Simulation summary

| Compound | Space group | Case | Method | Result | measured |
|---|---|---|---|---|---|
| Cd1 La2 O6 Pt1 | R-3 | +2.4% uniaxial deformation along [1-100], cell otherwise fixed | TM | theoretical direct gap Eg,dir 1.915 eV | - |
| La2 Nb2 O9 Si1 | C2/m | - | GW (G0W0@r2SCAN) | theoretical direct gap Eg,dir 1.696 eV | - |
| ε-Bi2O3 | - | -1% uniaxial deformation along [100] | GW (G0W0@r2SCAN) | theoretical direct gap Eg,dir 3.243 eV; optical transition energy (median) 6.987 eV | unstrained Bi2O3 (β, tetragonal, P-421c): band gap = 2.58 eV |
| Bi2 Cd1 K2 Rb2 | R-3m | - | B3LYP | theoretical direct gap Eg,dir 1.372 eV | - |
| Si2GeC3 | Cm | +0.8% biaxial strain in the (100) plane | GFN1-xTB (tight binding) | theoretical direct gap Eg,dir 2.537 eV | - |
| C1 S14 | R-3m | - | rVV10 | theoretical direct gap Eg,dir 2.561 eV | - |
| Cd1 O3 Zr1 | Pnma | - | r2SCAN | theoretical direct gap Eg,dir 3.145 eV | - |
| Bi1 Br6 Cs3 | Fm-3m | - | PBEsol | theoretical direct gap Eg,dir 3.345 eV | - |
| Cd2 Cu1 Sc1 Te4 | I-42m | lattice fixed to that of CuCd2GaTe4 | r2SCAN | theoretical direct gap Eg,dir 1.718 eV | - |
| Al1 B1 Cu2 O4 | I-4 | - | TPSS | theoretical direct gap Eg,dir 0.272 eV | - |
| H2 La2 S1 Te1 | P-3m1 | +1% uniaxial deformation along [1-100] | DD-RSH-CAM | theoretical direct gap Eg,dir 2.593 eV | - |
| Ba1 Ni1 O2 | Cmcm | - | rSCAN | theoretical direct gap Eg,dir 0.678 eV | - |
| ordered Hf0.25Ti0.75O2 | Cm | (100) in-plane biaxial strain of +2% | PBE0 | theoretical direct gap Eg,dir 4.767 eV | - |
| Cs3Rb3Bi2 | P3m1 | - | HSEsol | theoretical direct gap Eg,dir 0.406 eV | - |
| NaAg3HfTe4 | P-43m | +1.6% uniaxial strain along [001] | HSE06 | theoretical direct gap Eg,dir 2.958 eV; hole effective mass (harmonic mean over directions) 0.520 m_0; ΔE vs. the undeformed cell 1.577 meV/atom; uniaxial stress (tension positive) 0.446 GPa | - |
| C4H6As10 | P21/c | pressure: 0.5 GPa | HSE06+D3(BJ) | theoretical direct gap Eg,dir 0.589 eV | - |